First-principles data

formula & system & method & remark & log10 of the forward rate constant in s⁻¹ (200 °C) & log10 of the forward rate constant in s⁻¹ (300 °C) & log10 of the forward rate constant in s⁻¹ (400 °C) \\
\hline
the reaction Ru(cymene)(tmm)* → Ru(cyclo[C(C(CH3)2)CHCHC(CH3)CHCH])(tmm)* + H* on Ru(0001) precovered with 5.0 H per nm² & 1.59 nm² cell, cymene: p-cymene, tmm: trimethylenemethane & harmonic transition-state theory on optB88-vdW//rev-vdW-DF2 & the same calculation in rev-vdW-DF2 missed its lab check on clean surfaces' barriers; the search may have missed a lower arrangement of the layer; may be too fast, as any rise to the separated fragments isn't counted & 11.1 & 11.4 & 11.6 \\